Calculated properties

Within HSE06, GeSe₂ (Fdd2) (+3.6% shear strain between [100] and [010]) is found to have a theoretical band gap of 2.50 eV. When unstrained GeSe2 (amorphous) is measured, the optical gap is 2.18 eV (298 K, Tauc gap).

Within r2SCAN, Ga₃In₄As₄Sb₃ (R3m) is found to have an atomic volume of 28.7 Å³/atom.

Within MACE-MPA-0 (machine-learned potential), Mo₃Ru₄Co (Cmm2) is found to have an atomic volume of 14.2 Å³/atom.

HfZrTi2As2 (Cmmm) was studied in r2SCAN, where its crystal density equals 8.165 g/cm3, its mean nearest-neighbor separation equals 2.702 Å, its lattice parameter a equals 5.328 Å, its lattice parameter b equals 14.77 Å and its c-axis lattice parameter equals 5.328 Å.

BaSr₂Sc₄O₉ (R-3m) was studied in MACE-MPA-0 (machine-learned potential), where its elastic stiffness constant C44 equals 23.36 GPa, its Poisson's ratio from the Hill-averaged bulk and shear moduli equals 0.314, its longitudinal wave speed cL in a polycrystal equals 6.407 km/s, its vt (polycrystal) equals 3.338 km/s and its θD from elastic constants equals 456.6 K.

Within rev-vdW-DF2, In₃Al₃As₄P₂ (Cm) (remark: doubtful: it includes the strain energy of another functional's geometry) is found to have an enthalpy of formation of -0.34 eV per atom.

Within PBEsol, Mg₄Rh₂PtAu (R-3m) (+0.5% biaxial strain in the (0001) plane) is found to have an atomic volume of 15.3 Å³/atom.

Within r2SCAN, MgHgZn3Se5 (Imm2) is found to have an atomic volume of 24.7 Å³/atom.

ordered Mg₀.₅Hg₀.₅Te (Pmn2₁) was studied in r2SCAN, where its atomic volume equals 34.6 Å³/atom.

Within r2SCAN, Ag₄CrNi₃O₈ (R-3m) is found to have a largest single-site spin moment (m_max) of 2.730 μ_B.

Within PBEsol, MnFe₅PtCo (Amm2) (at 5 GPa) is found to have a longest Mn bond length in the first coordination shell of 2.993 Å and a relative change in volume ΔV/V0 of -2.425 %.

PtNiCu3Al5 (P4mm) was studied in r2SCAN, where its bulk elastic modulus equals 154 GPa.

TaMo₂Se₆ (Cm) (-2.4% biaxial strain in the (001) plane, other dimensions held) was studied in r2SCAN+D3(BJ), where its mean nearest-neighbor separation equals 2.521 Å, its shortest Se–X distance (X in the first shell) equals 2.500 Å and its longest Se bond length in the first coordination shell equals 2.561 Å.

Within r2SCAN, NbRh₂Co (P4/mmm) is found to have a min. optical phonon freq. at Γ (imag. as negative) of 151.2 cm-1.

NpRh₂Ge₂ (I4/mmm) (+1.5% uniaxial strain along [001]) was studied in BEEF-vdW (remark: doubtful: the cell isn't fully relaxed), where its density of states within about 0.2 eV of the Fermi energy equals 1.134 states/eV per atom, its spin polarization around the Fermi energy equals 58.91 %, its largest single-site spin moment (m_max) equals 4.005 μ_B, its elastic strain energy equals -13.73 meV/atom and its uniaxial normal stress (compression negative) equals 2.347 GPa.

MnCrB₈ (P2/m) was studied in PBEsol, where its theoretical band gap equals 0.00 eV.